r2SCAN+U+rVV10 shifted to the HSE06 gap run on CaCl₅CoK (space group C2/c) finished: refractive index nearly perpendicular to (100) at a wavelength of 589 nm = 1.65, real part of the refractive index for E ∥ b at 589 nm = 1.66, refractive index n for 589 nm light polarised at 8° to the c axis = 1.67
r²SCAN run on MnN₃Na₄ (space group C2/c) finished: electron effective mass in a direction tilted 6 degrees from the c axis = 5.3 mₑ, effective electron mass at 6° to the a* axis = 14 mₑ, electron effective mass along [010] = 19 mₑ